DFT-r2SCAN gives HfO$_{2}$ in the antipolar Pbca structure with a cation-site Ti doping level of 9.38% (stress-free, one quasi-random Hf29Ti3O64 cell) (remark: not checked against measurements) a calculated electronic band gap (counting any defect levels) of 3.4 eV.
r2SCAN-D4//ωB97X-D3(BJ) gives gas-phase NH$_{2}$⁺ formation via e⁻ + MoCl$_{2}$(NH$_{2}$) → MoCl$_{2}$ + NH$_{2}$⁺ + 2e⁻ (remark: not checked against measurements) a thermochemical reaction threshold ΔE(0 K) of 14.66 eV.
harmonic transition-state theory on optB88-vdW//rev-vdW-DF2 predicts that the reaction TiI4* + SiI3* → TiI3* + SiI4* on Si-terminated C49-TiSi2(021) (axes a < c < b) (remark: the same calculation in rev-vdW-DF2 missed its lab check on barriers; close to its periodic image, so may depend on the cell's size; further bonds break past the saddle) has a log₁₀(k_−1/s⁻¹), reverse step, per site with θ = 1 for each reacting adsorbate, T = 300 °C of 13.1.
PBEsol + Boltzmann transport with a constant mean free path predicts that hexagonal Ni$_{2}$Ta$_{9}$S$_{6}$ [P$\bar{6}$2m, No. 189] (r2SCAN structure) (remark: not checked against measurements) has a three-axis average of the transverse orbital MR at a field-mean free path product of 100 T nm of 3.8 %, a three-axis average of the transverse orbital MR at a field-mean free path product of 1000 T nm of 85 %, a three-axis-averaged longitudinal orbital magnetoresistance at Bλ = 100 T·nm of 1.4 % and a three-axis-averaged longitudinal orbital magnetoresistance at Bλ = 1000 T·nm of 18 %.